First-principles data

formula, symmetry, functional, result
Cu2Si, I41/amd, r2SCAN, worst-axis resistivity scaling figure of merit ρ0 × λ 12.5 ×10⁻¹⁶ Ω m²
AgTiF6, C2/m, r2SCAN+rVV10, effective hole mass 27° away from the [101] direction 6.3 mₑ; hole effective mass along the b axis 11 mₑ; effective hole mass 4° away from the [10−1] direction 18 mₑ